When BiPt₈Sr₃ (R3m, #160) is calculated with r2SCAN, the partial DOS of Sr 4d states at EF per eV and Sr atom is 0.22, the partial DOS of Pt 5d states at EF per eV and Pt atom is 0.46, the partial DOS of Bi 6s states at EF per eV and Bi atom is 0.013 and the partial DOS of Bi 6p states at EF per eV and Bi atom is 0.96.